Computed values

## threefold-coordinated Si atom bonded to two Si and one O, close to the interface of HfO2/SiO2 on Si(001), 0.6 Å into the Si from interface 1, the upper (001) face of Si against SiO2, total charge 0, reaction: Si-H + H2O → Si-OH + H2
r2SCAN+rVV10 + transition-state theory with a kT/h prefactor results
remark: one path at one site in one model; the products have a lower arrangement; not checked against measurements
zero-point-corrected log10 of the reverse reaction rate in s⁻¹ at 125 °C: -6.3
zero-point-corrected log10 of the reverse reaction rate in s⁻¹ at 400 °C: 1.8

## near-interfacial V_O in an amorphous HfO2/InGaZn4O7 bilayer, both layers amorphous, 1.8 Å into the amorphous HfO2 from interface 2, total charge +2, reaction: H in the O vacancy + H on a nearby anion → the vacancy + H2
r2SCAN + transition-state theory with a kT/h prefactor results
remark: one path at one site in one model; the products have a lower arrangement; not checked against measurements
zero-point-corrected log10 of the reverse reaction rate in s⁻¹ at 125 °C: 5.9
zero-point-corrected log10 of the reverse reaction rate in s⁻¹ at 400 °C: 9.0